Calculated properties

Within PBE0-D3(BJ)//ωB97X-D3(BJ), gas-phase negative ion formation via e⁻ + SnHF → SnF + H⁻ (remark: not checked against measurements) is found to have a minimum energy thermochemically required for the reaction at 0 K of 1.87 eV. Within ωB97M-V//ωB97X-D3(BJ), the gas-phase dissociative ionization e⁻ + MnH(CO)2 → MnH(CO)⁺ + CO + 2 e⁻ (remark: not checked against measurements; a ground state's spin is unsure) is found to have a minimum energy thermochemically required for the reaction at 0 K of 7.34 eV. Within PBE0-D3(BJ)//ωB97X-D3(BJ), the gas-phase dissociative ionization e⁻ + ZrCpMe2 → ZrMe2⁺ + Cp + 2 e⁻ (remark: not checked against measurements) is found to have a minimum energy thermochemically required for the reaction at 0 K of 10.63 eV. the gas-phase dissociative ionization e⁻ + AsPhCl2 → AsCl2 + Ph⁺ + 2 e⁻ was studied in PBE0-D3(BJ)//ωB97X-D3(BJ) (remark: not checked against measurements), where its minimum energy thermochemically required for the reaction at 0 K equals 11.27 eV. the gas-phase electron-impact dissociative ionization CFCl<sub>2</sub>Br + e⁻ → F⁺ + CCl<sub>2</sub>Br + 2e⁻ was studied in r2SCAN-D4//ωB97X-D3(BJ), where its minimum energy thermochemically required for the reaction at 0 K equals 21.86 eV. the gas-phase dissociative electron attachment e⁻ + SiH2(iPr) → SiH2 + iPr⁻ was studied in PBE0-D3(BJ)//ωB97X-D3(BJ) (remark: not checked against measurements), where its minimum energy thermochemically required for the reaction at 0 K equals 2.95 eV. the gas-phase dissociative ionization e⁻ + GeMe3I → GeMe2I + CH3⁺ + 2 e⁻ was studied in CCSD(T)//ωB97X-D3(BJ) (remark: not checked against measurements), where its minimum energy thermochemically required for the reaction at 0 K equals 13.19 eV. the gas-phase dissociative electron attachment e⁻ + SnMe3(OSiH3) → SnMe3⁻ + SiH3O was studied in r2SCAN-D4//ωB97X-D3(BJ) (remark: not checked against measurements), where its minimum energy thermochemically required for the reaction at 0 K equals 2.65 eV.